DFT results

rev-vdW-DF2 gives gaseous Al2(NiPr2)2H4 (from the solid, SG C2/c, 2 formula units in the primitive cell) a lowest harmonic wavenumber of 13 cm-1.
r²SCAN gives a platinum dopant on a silicon site in zinc-blende SiGe (#216) (ordered alloy phase, net charge +2) (remark: such values missed their lab check; one k-point can split like atoms by about 0.3 eV; the frozen core may make Si's shifts 10 to 20% too large) an initial-state Si 2p binding-energy shift from the perfect crystal (mean over 9 atoms 3.9 Å from the defect's centre) of 0.44 eV and an initial-state Si 2p binding-energy shift from the perfect crystal (mean over 3 atoms 4.0 Å from the defect's centre) of 0.45 eV.
rev-vdW-DF2 predicts that the band of the O-H stretch of hydrogen-bonded OH bonded to Si (one mode per cell) at the reacting site before the step O-HfCl3* + MeOH → O-HfCl2(OMe)* + HCl (earlier: HfCl4 binds at O-H and loses Cl as HCl) on SiO2(101) (α-cristobalite, 4.9 single silanols/nm²) (cell covering 1.6 square nanometres) (remark: such values missed their lab check in r2SCAN+rVV10) has a harmonic wavenumber of 3487 cm-1.
HSE06 gives the silicon self-interstitial paired with substitutional bismuth in c-silicon (charge 0, spin 1/2, about Cs symmetry, nucleus: Si with 4 Si at 2.35 to 2.43 Å, 3.24 Å from the atom with the most spin, mean of 2 alike) a net spin on the atom (in its Voronoi cell) of 0.027 electrons, a net s spin on the atom (in its PAW sphere) of 0.008 electrons, a net p spin on the atom (in its PAW sphere) of 0.005 electrons and a net d spin on the atom (in its PAW sphere) of 0.001 electrons.
optB88-vdW//rev-vdW-DF2 predicts that the reaction Ir(C2H4)2(acac)(g) → Ir(s) + 2 CH2CO(g) + 2 C2H4(g) + 1/2 C2H2(g) + H2(g) (acac: acetylacetonate) (remark: this method missed its lab check, putting depositions too far uphill) has an electronic reaction energy of 4.16 eV, a reaction free energy with each gas at 1 bar (200 °C) of 0.19 eV, a reaction free energy with each gas at 1 bar (300 °C) of -0.52 eV and a reaction free energy with each gas at 1 bar (400 °C) of -1.22 eV.
optB88-vdW//rev-vdW-DF2 gives Ti(cyclo[CCHCHCHCH])Cp adsorbed on Si/Ti-terminated C54-TiSi2(131) (axes a < b < c) (remark: the same calculation in rev-vdW-DF2 missed its lab check; an adsorbate's ring lies on the surface, and has nearly left its metal) a formation energy (against Ti(s), CH4(g) and H2(g)) of 7.60 eV.
HSE06 at r2SCAN's lattice predicts that the hydrogen interstitial paired with the hydrogen interstitial in zinc-blende cadmium telluride (charge 0, D2d symmetry, local vibrational mode: the highest of 5, mainly a stretch of H-H) has a harmonic wavenumber (64-site cell, one k-point) of 4258 cm-1.
r²SCAN gives a Ga atom (bonded to 4 O; 2.27 Å from the defect) at interstitial H (charge -1; as a hydroxyl; nearest metals Ga at 2.3 Å, Zn at 2.6 Å, In at 2.7 Å, Ga at 2.8 Å and In at 2.8 Å) in amorphous In-Ga-Zn oxide (In:Ga:Zn = 3:1:2) (remark: not checked against measurements; a learned potential made the glass; it may ionize in a larger cell; metals trap two of the electrons, and in HSE06 such forms are almost never as stable as charge +1; without the cell's charged background, about 0.2 eV higher per unit of positive charge; with the core hole its sign may differ) an initial-state Ga 1s binding-energy shift (relative to its element's mean in the defect-free film) of 0.52 eV and an initial-state Ga 1s binding-energy shift (relative to the same atom without the defect) of 0.39 eV.
r2SCAN on HSE06 geometries predicts that the rhodium interstitial in β-silicon nitride (charge +2, spin 1/2, about Ci symmetry, nucleus: Si with 4 N at 1.70 to 1.78 Å, 2.84 Å from the atom with the most spin, mean of 2 alike) (remark: the isotropic part lacks core polarization) has an isotropic ²⁹Si hyperfine coupling a of 3.44 MHz and an axial ²⁹Si hyperfine coupling b (A∥ = a + 2b) of -0.58 MHz.
r2SCAN on HSE06 geometries predicts that the copper interstitial paired with a lanthanum dopant on a hafnium site in m-hafnium oxide (charge -1, spin 1/2, about C1 symmetry, nucleus: O with 4 Hf at 2.10 to 2.26 Å, 2.88 Å from the atom with the most spin) (remark: this charge is never the stable one) has a quadrupole coupling eQVzz/h of ¹⁷O of -0.69 MHz and a net spin on the atom (in its Voronoi cell) of 0.064 electrons.
r2SCAN on HSE06 geometries gives substitutional mercury in alpha-germanium (at the measured lattice, charge 0, spin 1, about C3v symmetry, nucleus: Ge with 4 Ge at 2.43 to 2.46 Å, 3.99 Å from the atom with the most spin, mean of 3 alike) (remark: the ground state is unsure; probably depends on the cell's size; sensitive to the k-mesh) a net spin on the atom (in its Voronoi cell) of 0.017 electrons.
HSE06 ΔSCF gives a Si atom (bonded to 1 O at 1.68 Å and 3 Si at 2.34 to 2.35 Å; 2.0 Å from the defect's centre; 0.7 Å into the Si from the interface) at a regular Si-Si bond with added H (charge +1; 0.1 Å into the Si from the interface) in a stack of Si(001)–SiO2 interface (remark: atoms' shifts narrowly missed their lab check; one small model of the interface; the passivant doesn't stay bonded at the defect; the named bond stays whole, and another breaks; the frozen core made Si's shifts 12% too large in test molecules) a core-level Si 2p binding-energy shift (relative to the mean line inside the Si without the defect) of 1.46 eV.
PBEsol gives a single Ta atom adsorbed on Hf(0001) a distance to the nearest Hf atom (at the easiest hop's saddle) of 2.66 Å, a height above the clean surface's outermost atom (at the easiest hop's saddle) of 1.95 Å and a magnitude of its Hirshfeld spin moment (at the easiest hop's saddle) of 1.45 μB.
HSE06 gives a Si atom (bonded to 3 O at 1.55 to 1.58 Å; 2.5 Å from the defect's centre; 5.9 Å into the amorphous SiO2 from the other interface) at an O vacancy (charge +2; 5.9 Å into the amorphous SiO2 from the interface) in a stack of amorphous Al2O3 on amorphous SiO2 (remark: one small model of the interface) an intrinsic-atomic-orbital (IAO) charge of Si (ground state) of 1.91 e.
ωB97M-V/SMD//B3LYP-D4 gives the cleavage of the Si–Cl bond in Si(SiH3)3–Cl (a cluster model of halogen-etched silicon) by HF in aqueous solution (1 extra explicit H2O, 1 M etchant, associative mechanism) (remark: this method missed its lab check) a Gibbs energy of the reactant complex relative to the separated reactants (25 °C) of 30.4 kJ/mol, a Gibbs energy of the intermediate relative to the separated reactants (adduct, 25 °C) of 42.2 kJ/mol and a Gibbs energy of the product complex relative to the separated reactants (25 °C) of 24.9 kJ/mol.
r2SCAN on r2SCAN+rVV10 geometries gives a substrate-free Hf0.5Zr0.5O2 film 8 cation layers thick, cut parallel to the (100) plane of the tetragonal P42/nmc crystal (3 peroxo-type O adatom(s) per 37 Å² surface cell on each side, layer-by-layer Hf/Zr ordering, indices of the 3.6 × 3.6 × 5.2 Å bulk cell) (remark: not checked against measurements) an energy of the crystal that it was cut from relative to the bulk monoclinic (P21/c) phase of 113.7 meV per cation.